r2SCAN meta-GGA gives SrAgIn4 [Cmcm, orthorhombic] a states at the Fermi level of 0.30 per eV per atom.